Q: What does transition-state theory on rev-vdW-DF2//r²SCAN+rVV10 give for the reaction Hf(NEtMe)4 → C12H31HfN4* + H* (by C-H scission; Hf(NEtMe)4 = tetrakis(ethylmethylamido)hafnium) at a full inhibitor layer of acetic acid (bound by AcOH → C2H3O2* + ½ H2; 6.7 per nm²), less one molecule per cell, on Cu(111) (clean surface) (1.48 nm² cell, gas at 10 Pa) (remark: not checked against measurements; an unconfirmed saddle; the inhibitors move aside, over an unknown barrier; with estimated vibrations)?
A: The Arrhenius activation energy of the reaction from the adsorbed state at 250 °C is 1.41 eV, the log10(k/s⁻¹) from the adsorbed state at 250 °C is -1.1 and the log10 of the probability of reaction per gas-surface collision at 250 °C is -16.7.

Task: estimate the LAK on r²SCAN geometries result for an In atom (with a share of the trapped electrons; neighbours O at 2.15, 2.16, 2.21 and 2.23 Å; nearest metal In at 2.89 Å; 2.04 Å from the defect) at an O vacancy (charge 0; the missing O was bonded to 2 In and 1 Ga; nearest metals In at 1.9 Å, In at 2.0 Å, Ga at 2.9 Å, Zn at 3.9 Å and Zn at 4.0 Å) in low-density non-crystalline InGaZnO$_4$ (mass density 5.53 g/cm³) (remark: such values missed their lab check, which had only other elements; a learned potential made the glass).
Answer: C_Q(¹¹⁵In) 223 MHz and asymmetry parameter η of the electric field gradient tensor 0.75

Q: What does DFT-r2SCAN give for an O atom (neighbours Ga at 1.84 Å (which has 4 O), Ga at 1.88 Å (5 O), Ga at 2.07 Å (5 O)) in amorphous ternary oxide containing indium and gallium in a mole ratio of 1 to 5 (defect-free, quenched sample 1) (remark: not checked against measurements; a learned potential made the glass)?
A: The initial-state chemical shift of the O 1s binding energy from its mean in the defect-free film is -0.56 eV.

Q: What does DFT-r2SCAN give for a nitrogen substitutional on carbon adjacent to an interstitial oxygen atom in 4H-silicon carbide (4H polytype, charge -1, Cs symmetry, local vibrational mode: the 2nd highest of 2 found about its light atoms, mostly of atoms other than the defect's O and N, in a phonon gap) (remark: its lab check passed, but had no case like this; further local modes may be missing)?
A: The harmonic ¹⁶O → ¹⁸O isotope shift for the defect O atom is -0.8 1/cm and the isotopic shift in harmonic frequency on replacing the defect's ¹⁴N with ¹⁵N is -1.5 1/cm.

Task: estimate the r²SCAN + Landauer transport result for the hcp Ru (31$\bar{4}$2) twin boundary (remark: this method missed its lab check).
Answer: Sharvin-corrected specific resistance 0.841 fΩ m², average electron reflection coefficient 56.5 % and Landauer–Büttiker conductance per unit area 0.6720 ×10¹⁵ S/m²

Task: estimate the scalar-relativistic r²SCAN result for the C–Xe pair (neutral atoms, isolated) (lowest electronic state found, spin-unrestricted).
Answer: twice the total spin projection (2S_z) at 1.6 Å 2, twice the total spin projection (2S_z) at 1.8 Å 2, twice the total spin projection (2S_z) at 2 Å 2, twice the total spin projection (2S_z) at 2.2 Å 2 and twice the total spin projection (2S_z) at 2.4 Å 2

Task: estimate the transition-state theory on r²SCAN-D4//PBE0-D3(BJ) result for the gas-phase reaction Ni(EtCp)2 + NH3 → Ni(EtCp)(NH2) + EtCpH (remark: not checked against measurements; the saddle lies below the separated products; the barrier from the reactants' complex may be much higher).
Answer: common logarithm of the pseudo-unimolecular rate constant in s⁻¹ at 200 °C with the co-reactant at 100 Pa -10.5, common logarithm of the pseudo-unimolecular rate constant in s⁻¹ at 300 °C with the co-reactant at 100 Pa -8.3 and common logarithm of the pseudo-unimolecular rate constant in s⁻¹ at 400 °C with the co-reactant at 100 Pa -6.7

Q: What does LAK on r²SCAN geometries give for an O atom (neighbours Ga at 1.81 Å (which has 3 O), Ga at 1.86 Å (5 O), Zn at 2.00 Å (4 O); 3.15 Å from the defect) at an O vacancy (charge +1; the missing O was bonded to 2 Ga and 1 Zn; nearest metals Ga at 1.6 Å, Ga at 1.8 Å, Zn at 2.5 Å, Ga at 3.4 Å and Zn at 3.5 Å) in amorphous indium gallium zinc oxide with an atomic ratio of In:Ga:Zn = 1:3:6 (remark: a learned potential made the glass; this form is never the stable one in HSE06)?
A: The s-channel spin population in the atom's projector augmented-wave sphere is 0.002 electrons and the p-electron spin moment of the atom within its PAW sphere is 0.063 electrons.

Task: estimate the RPBE result for a cobalt vacancy in hcp cobalt (in the lowest form on its migration path) (remark: this method missed its lab check).
Answer: lowest principal elastic dipole moment (positive sign: defect expands the lattice) -4.1 eV, median of the three elastic dipole tensor eigenvalues (positive when the crystal tends to expand) -4.1 eV and largest eigenvalue of the defect force-dipole tensor (positive when the defect expands the lattice) -3.1 eV

Task: estimate the r²SCAN ΔSCF on r²SCAN+rVV10 geometries result for an N atom (bonded to 2 C and Hf, and to Hf of the surface; one of 2 alike) of intact adsorbed Hf(NEtMe)4 on hydroxylated monoclinic HfO2(-111), with 2.3 terminal OH and 2.3 bridging OH per nm² (coverage 0.76 per nm²) (remark: its lab check passed, but had no case like this).
Answer: N 1s XPS binding energy referred to the vacuum level of the surface before adsorption and calibrated to a single measured peak 402.59 eV

Q: What does optB88-vdW//rev-vdW-DF2 give for conversion of the ring species cyclo[CH(CH$_2$CH$_3$)CH$_2$CH$_2$CH$_2$CH$_2$]* to cyclo[C(CH$_2$CH$_3$)CH$_2$CH$_2$CH$_2$CH$_2$]* with release of H* onto Mo(110) (remark: not checked against measurements)?
A: The energy change of the surface reaction, each species adsorbed on its own is -0.08 eV.

Task: estimate the r²SCAN ΔSCF on r²SCAN+rVV10 geometries result for a surface O atom (bonded to Si, and to C of the adsorbate; accepting an H bond from O; 0.4 Å below the adsorbate-free surface's top heavy atom) beside reacted CH2 (turned into CH3 (with H from the slab, on O)) on a-SiO$_2$ with OH coverage of 4.1 nm⁻² (coverage 0.69 per nm²) (remark: its lab check passed, but had no case like this; one small patch, and a learned potential made the glass; the surface is metastable, as it has a lower form; other products may be lower).
Answer: O 1s XPS binding energy referred to the vacuum level of the surface before adsorption and calibrated to a single measured peak 538.64 eV, O 1s binding energy shift relative to the substrate peak 0.44 eV, initial-state term of ΔE$_B$(O 1s) relative to the substrate line 0.23 eV and O 1s XPS shift due to final-state effects, measured from the substrate's own peak 0.21 eV